Calculated properties

| Compound | System | Theory | Remark | Result |
|---|---|---|---|---|
| monolayer boron phosphide on a polar monolayer of CuInP2Se6 | 2×2 on 1×1 cells, the polar layer strained to fit, the polar layer's dipole towards boron phosphide, which lies on its side with the Cu | optB86b-vdW | not checked against measurements | valence band offset (boron phosphide's edge minus the polar layer's) 0.122 eV; valence band edge of boron phosphide relative to the vacuum below the polar layer -5.726 eV; conduction band offset (boron phosphide's edge minus the polar layer's) 0.025 eV; conduction band edge of boron phosphide relative to the vacuum below the polar layer -4.861 eV |
| HfSe2 monolayer supported on a polar α-In2Se3-like In2Te3 monolayer | 2×2 HfSe2 on the tetrahedral side of a √3×√3 polar layer strained to match, 30° twist, P toward HfSe2 | r²SCAN+rVV10 | not checked against measurements; rough, as the gap is nearly or fully closed | valence band maximum of HfSe2 relative to that of the polar layer -0.908 eV; valence band maximum of HfSe2 relative to the vacuum level below the polar layer -6.710 eV; conduction band edge difference (HfSe2 minus polar layer) -0.983 eV; HfSe2 CBM referenced to the vacuum level on the polar-layer side -5.785 eV |